crystal	system	theory	remark	decadic logarithm of the barrier-crossing frequency per vacant site in s⁻¹ from the gas at 1 Torr and 25 °C	decadic logarithm of the barrier-crossing frequency per vacant site in s⁻¹ from the gas at 1 Torr and 250 °C	decadic logarithm of the barrier-crossing frequency per vacant site in s⁻¹ from the gas at 1 Torr and 600 °C	log10 of the rate constant in s⁻¹ for passage from the adsorbed state through the TS at 25 °C	log10 of the rate constant in s⁻¹ for passage from the adsorbed state through the TS at 250 °C	log10 of the rate constant in s⁻¹ for passage from the adsorbed state through the TS at 600 °C
amorphous SiO₂ with a free OH density of 1.4 nm⁻²	etch step (*O)2Si(OH)2 + H2O(g) → (*O)Si(OH)3 + *OH (H2O breaking the Si-O back bond, with a neighbouring group of the surface as the proton's relay; once the site has reacted with 1 H2O), Si site with initial Si-O bond lengths of 1.61, 1.62, 1.63 and 1.63 Å, cleavage of the 1.63 Å bond, 1.45 nm² surface cell	transition-state theory on HSE06-D3(BJ)//r²SCAN+rVV10 with a ωB97M-V cluster correction	r2SCAN+rVV10 missed its lab check on barriers; one patch of a glass that a learned potential made; one site of one small amorphous model; the surface is metastable, as it has a lower form	-33.5	-18.3	-10.2	-30.7	-11.9	-2.0